Computed values

With r²SCAN, we obtain for hydrogen atom occupying an interstitial hole at the (11-21) twin grain boundary in WC-type TaN (energetically preferred site, 0.66 nm² of boundary area per solute atom) a smallest H-Ta spacing around the H solute of 1.77 Å, a smallest H-N spacing around the H solute of 2.18 Å, a Bader charge of solute H of -0.51 e and a Voronoi cell volume of the H solute of 7.7 Å3.